{"compound": "Y2Pd14B5", "space_group": "I41/amd", "method": "r²SCAN", "unscreened Drude plasma frequency ħω_p [eV]": 2.60, "smallest principal value of unscreened ħω_p [eV]": 1.83, "plasmonic quality factor −ε1/ε2 at 633 nm": 0.07, "solar energy absorption of an opaque layer [%]": 42, "visible transmittance T_vis at a film thickness of 10 nm [%]": 24, "spectral width of the indefinite-permittivity range [eV]": 0.00}
{"compound": "CuGaGeS4", "space_group": "I-4", "method": "r²SCAN", "conduction-band density-of-states effective mass [m0]": 0.65, "conduction band effective density of states Nc at 300 K [cm^-3]": 1.3e+19, "ΔE to next CB [eV]": 0.73, "hole effective mass mh* [m0]": 1.3, "hole DOS effective mass [m0]": 4.2, "valence-band effective DOS at 300 K [cm^-3]": 2.2e+20}
{"compound": "MnTa4C2S4", "space_group": "P2/m", "method": "r²SCAN", "largest spin magnetic moment in an atom-centered sphere [μ_B]": 4.15}
{"compound": "C15H19BBr2Fe", "space_group": "P-1", "method": "r²SCAN+rVV10", "closest C–H contact distance [angstrom]": 1.08, "C–C nearest-neighbor distance [angstrom]": 1.42, "closest B–C contact distance [angstrom]": 1.50, "closest B–Br contact distance [angstrom]": 1.93, "closest Fe–C contact distance [angstrom]": 2.03}
{"compound": "NiPd3Zn", "space_group": "C2/c", "method": "r²SCAN", "PDOS(EF) of nickel 3d orbitals per eV per atom of Ni": 1.48, "PDOS(EF) of palladium 4d orbitals per eV per atom of Pd": 0.52, "PDOS(EF) of zinc 3d orbitals per eV per atom of Zn": 0.010}
{"compound": "Li3(NH)(NH2)", "space_group": "Pm", "method": "r²SCAN shifted to the HSE06 gap", "refractive index at 589 nm for light polarized along b": 1.72, "refractive index at 589 nm at 20° to the c axis": 1.75, "refractive index at 589 nm for light polarized at 20° to a": 1.80}
{"compound": "MgMn3O(PO4)3", "space_group": "P21/m", "method": "HSE06", "magnitude of the largest Mn magnetic moment within atomic spheres [μ_B]": 3.34}
{"compound": "ZnAl2S4", "space_group": "P-42m", "method": "r²SCAN + spin-orbit coupling", "valence-band spin splitting [meV]": 0.00, "conduction-band spin splitting [meV]": 2}